First-principles data

| compound | symmetry | system | method | vacuum work function [eV] |
|---|---|---|---|---|
| Mn2PdGa8(210) surface | P4/mmm | - | DFT-r2SCAN | 4.3 |
| Th4AuAs3(010) surface | Cmcm | - | r²SCAN+rVV10 | 3.0 |
| TaMoC | C2/m | (100) surface | DFT-r2SCAN | 4.7 |
| Y6FeNi(031) surface | P2_1/m | - | DFT-r2SCAN | 3.4 |
| Ta9Ir2Cu(12-32) surface | P-3c1 | - | DFT-r2SCAN | 4.1 |
| Co2NbSn(112) surface | I4/mmm | - | DFT-PBEsol | 4.5 |
| NbMn2C2(0001) surface | R-3m | - | DFT-r2SCAN | 4.3 |
| Ta2CN(100) surface | I4_1/amd | - | DFT-r2SCAN | 3.4 |
| MnIrAl2(102) surface | P4/mmm | - | DFT-r2SCAN | 4.6 |
| V9InSn2(010) surface | Cmcm | - | DFT-PBEsol | 4.8 |
| monoclinic RhBi2(010) surface | - | - | r²SCAN+rVV10 | 4.4 |
| Cu2OsRe3S8(100) surface | I-42m | - | DFT-r2SCAN | 4.9 |